| crystal | space group | system | functional | remark | height of the crossing point above the initial-state minimum in the configuration coordinate diagram, hole capture at q = +5 [eV] | nonradiative hole capture barrier in the Marcus approximation, charge state +5 before capture [eV] |
|---|---|---|---|---|---|---|
| wurtzite GaN | P63mc | interstitial W, net spin 0 μB at charge +6 and 1 μB at charge +5, in a metastable form at charge +5 | DFT-r2SCAN | the same atoms are lower as another defect; an unsure charge correction; one charge would lose its carrier to a band; such barriers missed their lab check, and real ones can be far lower | 0.25 | 0.24 |